DFT results

bare Pd(111), Ge atom (in GeH; bonded to H, and to 3 Pd of the surface) of reacted GeH4 (split into GeH (on Pd) and 3 × H (on Pd)), coverage 0.95 per nm² / RPBE ΔSCF on r2SCAN+rVV10 geometries (remark: its lab check passed, but had no case like this; a 3p hole stands in for the 3d one; other products may be lower) / core-level Ge 3d5/2 binding energy (from the Fermi level, calibrated to one measured line) 29.30 eV
p(2×2) asymmetric-dimer reconstruction of clean Ge(100), surface Ge atom (bonded to 3 Ge, and to I of the adsorbate; 0.6 Å below the adsorbate-free surface's top heavy atom; one of 3 alike) beside intact adsorbed HfI4, coverage 0.78 per nm² / HSE06 ΔSCF on r2SCAN+rVV10 geometries (remark: its lab check passed, but had no case like this; a 3p hole stands in for the 3d one) / core-level Ge 3d5/2 binding energy (from the vacuum level of the adsorbate-free surface, calibrated to one measured line) 34.18 eV / core-level Ge 3d5/2 binding-energy shift (relative to the substrate's own line) 0.36 eV
amorphous HfO₂ with 6.7 OH groups/nm², Ge atom (bonded to 4 Cl, and to 2 O of the surface) of intact adsorbed GeCl4, coverage 0.84 per nm² / r2SCAN ΔSCF on r2SCAN+rVV10 geometries (remark: its lab check passed, but had no case like this; one small patch, and a learned potential made the glass; a 3p hole stands in for the 3d one; at best metastable, as a reacted form is lower) / core-level Ge 3d5/2 binding energy (from the vacuum level of the adsorbate-free surface, calibrated to one measured line) 36.50 eV
Cl/Si₀.₅Ge₀.₅(100)-(2×1) with two Cl per dimer, one on each atom, surface Ge atom (bonded to Cl and Si, and to F and N of the adsorbate; 1.2 Å below the adsorbate-free surface's top heavy atom) beside reacted NF3 (split into FN (on Ge and Si), F (on Si) and F (on Ge)), coverage 0.82 per nm² / PBEsol ΔSCF on r2SCAN+rVV10 geometries (remark: one random arrangement of the alloy; a 3p hole stands in for the 3d one; other products may be lower) / core-level Ge 3d5/2 binding energy (from the vacuum level of the adsorbate-free surface, calibrated to one measured line) 36.55 eV / core-level Ge 3d5/2 binding-energy shift (relative to the substrate's own line) 1.59 eV